DFT results

At the DFT (r2SCAN) level, RhSr in I4₁/amd, No. 141 shows a formation energy of -0.24 eV atom⁻¹. According to r²SCAN+rVV10, Sn₄In₄Ba₅Br₂ in R3̄m, No. 166 has a formation energy of -1.06 eV atom⁻¹. At the DFT-PBEsol level, TlPt₆Mg₅ in P4/mmm, No. 123 shows a cell volume per atom of 15.9 A^3/atom. According to DFT (r2SCAN), the Ru₇Ti₆Mg(31̄2̄1) surface in R3̄, No. 148 has a γ_surf of 2.85 J/m2. At the DFT (r2SCAN) level, the Rh₅Ti₂B₅(0001) surface in P3m1, No. 156 (slab: large) shows a ΔE_H₂O* (r2SCAN) of -0.51 eV. At the DFT (r2SCAN) level, VTa₂N₅ in Cmcm, No. 63 shows a modulus of rigidity of 87 GPa and an E-modulus of 231 GPa. According to DFT (r2SCAN), ZrTaRu2SbTe in P-4m2 has a r2SCAN-calculated ε_inf of 16.72. According to r²SCAN+rVV10, Li2VF6 in P-1 (remark: the magnetic order is undecided) has a net spin moment of 0.11 μB per atom. At the DFT (r2SCAN) level, In₂Ni₃Sr in P6/mmm, No. 191 shows a net spin moment of 0.00 μB per atom. At the hybrid DFT (HSE06) level, orthorhombic W₃Y₂O₁₂ shows a computed VBM–CBM gap of 6.18 eV. According to DFT (r2SCAN), the Mo₆CuLi₁₁O₂₄(11̄0) surface in P1, No. 1 has a γ_surf of 0.45 J/m2. At the DFT (r2SCAN) level, LuHf2Pt3Sn2Bi in I-4m2 shows a formation energy of -1.08 eV atom⁻¹. At the DFT (r2SCAN) level, Al₃₁AgO₄₈ in R3, No. 146 shows a computed VBM–CBM gap of 1.17 eV. At the DFT (r2SCAN) level, Ta₂MnCu₃Rb₆Se₄S₈ in Fddd, No. 70 (remark: the magnetic order is undecided) shows a maximum local magnetic moment of 2.46 Bohr magnetons, a μ_0M_s of 0.03 T and an energy of the lowest non-ferromagnetic order relative to the ferromagnetic state of 0.0 meV per magnetic atom. At the DFT (r2SCAN) level, the Bi₄Pb₂TlNi₂(001) surface in Pmn2₁, No. 31 (slab: large) shows a H adsorption energy (r2SCAN) of 0.46 eV. At the r²SCAN+rVV10 level, Bi₃Sb₂Br₁₅ in Cmc2₁, No. 36 shows a net spin moment of 0.00 μB per atom. According to DFT (r2SCAN), Ag7Ga6Te13 in C2 has a B0 of 46 GPa. At the the study of a defect in DD-RSH-CAM (with r²SCAN+rVV10's lattice and size correction) level, a H interstitial (Hᵢ) in Sn₂CaSr₂O₇ in Cmc2₁, No. 36 shows an EC − ED of interstitial hydrogen (DD-RSH-CAM) of 1.04 eV, a DD-RSH-CAM acceptor transition level of the defect relative to the valence band maximum of 4.91 eV, a deepest defect level from the nearest band edge (DD-RSH-CAM) of 1.04 eV and a H⁺ interstitial formation energy for EF at the top of the valence band (DD-RSH-CAM, chemical potential set by H₂ gas) of -3.14 eV. At the DFT (r2SCAN) level, MnTi₅C₆ in C2/m, No. 12 shows a computed VBM–CBM gap of 0.00 eV. According to DFT (r2SCAN), Al₂CuCa₂Si₃ in P3m1, No. 156 has a volumetric mass density of 2.82 g/cm³, an E_compound − E_competing phases of 80 meV atom⁻¹, an atomization energy per atom of 4.03 eV atom⁻¹ and a DOS at EF of 0.32 per eV per atom. According to r²SCAN+rVV10, MoRb₂S₄ in Pnma, No. 62 has a net spin moment of 0.00 μB per atom. At the DFT (r2SCAN) level, RuSc₂ in I4/mmm, No. 139 shows a cell volume per atom of 19.8 A^3/atom. According to r²SCAN+rVV10, Nb₃AsS₃ in P6₃/m, No. 176 has a B0 of 97 GPa. According to DFT (r2SCAN), Sn₂Ta₉C₆ in Cm, No. 8 (treated as non-magnetic) has a volumetric mass density of 13.11 g/cm³, an atomization energy per atom of 7.73 eV atom⁻¹ and a DOS at EF of 0.381 per eV per atom.